- InGaZnO4 in the amorphous phase, O atom (neighbours Ga at 1.85 Å (which has 4 O), Zn at 2.00 Å (4 O), In at 2.09 Å (6 O), Zn at 2.14 Å (5 O); 2.42 Å from the defect) at interstitial H (charge -1; as H on metal; nearest metals Zn at 1.6 Å, Zn at 1.7 Å, Ga at 2.5 Å, Ga at 2.8 Å and In at 3.5 Å): LAK on r²SCAN geometries (remark: such values missed their lab check; a learned potential made the glass; usually not the lowest form at this charge; includes a lasting rearrangement of the glass) ¹⁷O quadrupolar coupling constant C_Q -2.25 MHz, electric-field-gradient (EFG) asymmetry η 0.30